First-principles data

We ran GGA-PBEsol on the (10-10) surface of Fe3Al in P63/mmc (8.8 Å film) and found that its workfunction is 4.65 eV.

When the (001) face of tetragonal Ta2Al in I4_1/amd, #141 (19.4-Å-thick slab) is calculated with rev-vdW-DF2, the workfunction is 4.75 eV.

When a neutral Si monovacancy (VSi) in hexagonal LaRh6Si3Sb in P-6m2, #187 (supercell size: 33 atoms) is calculated with HSE, the mean density of states in a window of roughly ±0.4 eV centred on E_F is 0.307 states/eV per atom.

When hexagonal U2OsAl3 in P6_3/mmc, #194 is calculated with LDA (VWN), the magnetic moment is 0.63 μB per atom.

We ran r²SCAN on the (001) face of tetragonal Co8Al in I4/mmm, #139 (3.5-Å-thick slab) and found that its mean density of states in a window of roughly ±0.2 eV centred on E_F is 0.616 states/eV per atom and its largest atomic spin magnetic moment is 1.964 μB.

When the (110) face of monoclinic molybdenum diarsenide in C2/m, #12 (9.1-Å-thick slab) is calculated with HSE, the computed E_gap is 0.00 eV. As measured, bulk MoAs2 (C2/m) has a band gap of 0 eV (a metal, no gap).

When the (010) face of orthorhombic Sc5AlN6 in Cmmm, #65 (6.6-Å-thick slab) is calculated with vdW-DF3-opt2, the ionisation energy is 3.54 eV.

We ran mBEEF on cubic cadmium oxide in Fm-3m, #225 and found that its mean density of states in a window of roughly ±0.4 eV centred on E_F is 0.134 states/eV per atom.

When the (101) face of tetragonal Zr5Mo in P4/mmm, #123 (12.7-Å-thick slab) is calculated with r²SCAN (remark: doubtful: the cells may differ in a second way, such as a distortion that only some of them made, so their differences needn't come from the stated change), the mean density of states in a window of roughly ±0.2 eV centred on E_F is 1.174 states/eV per atom.

We ran r²SCAN on the (001) face of orthorhombic UB2C in Pmma, #51 (8.1-Å-thick slab) and found that its workfunction is 4.48 eV.

We ran r²SCAN on Y2Ga2Se in C2/m and found that its a-axis length is 7.117 Å, its lattice constant b is 4.106 Å, its c-axis length is 7.996 Å, its theoretical density is 5.897 g/cc, its average distance from each atom to its closest neighbor is 2.750 Å and its mean separation ⟨d⟩ between selenium and its 6 closest neighbors is 2.952 Å.

We ran vdW-DF-C09 on orthorhombic Ba2La2CuAgO8 in Amm2, #38 (remark: doubtful: it includes the strain energy of another functional's geometry) and found that its heat of formation is -2.40 eV atom⁻¹.

We ran r2SCAN+SOC on Au replacing Zn (AuZn) (site 4 of 5) in tetragonal Ba2Zn7Al in P-4m2, #115 (dopant: Au, 14.3%) and found that its mean density of states in a window of roughly ±0.4 eV centred on E_F is 0.554 states/eV per atom.

We ran r²SCAN on monoclinic Ag6Al in C2/m, #12 and found that its mean atomic volume is 16.9 Å³ per atom.

When the (101) face of tetragonal MgMn2Rh3 in P4/mmm, #123 (11.4-Å-thick slab) is calculated with LDA, the magnetic moment is 1.32 μB per atom.

We ran optB88-vdW on monoclinic Ag3TeS3 in P2_1/m, #11 and found that its heat of formation is -0.08 eV atom⁻¹.

We ran r2SCAN+rVV10 on a neutral Ge vacancy (site 2 of 3) in Ge3BiGaTe6 in Cm (33-atom cell) and found that its mean density of states in a window of roughly ±0.4 eV centred on E_F is 0.317 states/eV per atom.

When V substituting for Hf (6-fold site) in Hf3Co4Ge2Si2 in C2/m (1 in 9) is calculated with r²SCAN, the a-axis length is 7.444 Å, the lattice constant b is 12.66 Å, the c-axis length is 3.738 Å, the average bond length at the dopant site (6 nearest neighbors) is 2.609 Å and the lattice volume change on a per-atom basis is -1.217 %.

When Sb replacing Bi (SbBi) in tetragonal bismuth oxytelluride in I4/mmm, #139 (dopant: Sb, 5.56%) is calculated with HSE, the computed max. energy gap near E_F is 0.590 eV and the computed electronic gap between occupied and empty levels is 0.590 eV.

We ran HSE06@PBE on the (11-20) face of trigonal CdHgZnTe3 in P3m1, #156 (6.7-Å-thick slab) and found that its EA is 3.65 eV.

When a sheet of ZrNb2Te6 in C2/m (2 layers) is calculated with HLE17, the workfunction is 5.96 eV.

We ran HISS on the (010) face of orthorhombic LaTaN2O in Pbcm, #57 (11.2-Å-thick slab) and found that its ionisation energy is 6.14 eV.

When orthorhombic Sc3SeS2 in Immm, #71 is calculated with MS-B86bl, the mean density of states in a window of roughly ±0.2 eV centred on E_F is 0.526 states/eV per atom.

When trigonal Pd2Cu7 in P-31m, #162 is calculated with GGA-PBEsol, the mean density of states in a window of roughly ±0.2 eV centred on E_F is 0.374 states/eV per atom.

When the (100) face of tetragonal SrPdMnGe2 in I-4m2, #119 (4.3-Å-thick slab) is calculated with GGA-PBEsol, the computed E_gap is 0.00 eV.

When a 2D form of monoclinic Hf2TaSSe5 in Cm, #8 (thickness of 2 layers) is calculated with HSE12s (remark: doubtful), the workfunction is 5.03 eV.

When the (001) face of orthorhombic TaRhP in Pnma, #62 (3.6-Å-thick slab) is calculated with HISS, the computed E_gap is 0.00 eV. In the lab, bulk TaRhP (C37 (Co2Si type), Pnma) shows a band gap of 0 eV (a metal, no gap).

When a 2D form of monoclinic SnTaVS6 in Cm, #8 (1L nanosheet) is calculated with MS-B86bl, the magnetic moment is 0.22 μB per atom.

We ran GGA-PBEsol on the (110) face of NaCl-type dysprosium monosulfide (3.9-Å-thick slab) (remark: not the ground state) and found that its average distance from each atom to its closest neighbor is 2.636 Å, its film thickness (nucleus to nucleus) is 2.136 Å and its shortest interatomic distance is 2.636 Å.

When neutral interstitial H (H_i) in rhombohedral KLaIn2Cl6 in R3, #146 (supercell size: 30 atoms) is calculated with LDA, the computed max. energy gap near E_F is 1.975 eV and the computed electronic gap between occupied and empty levels is 0.344 eV.

We ran HSE on CaP4 in P21/c and found that its a-axis length is 5.735 Å, its lattice constant b is 5.232 Å and its c-axis length is 7.790 Å.

We ran HSE on the (110) surface of HfFeIrGa in F-43m (6.5 Å film) and found that its computed E_gap is 0.00 eV.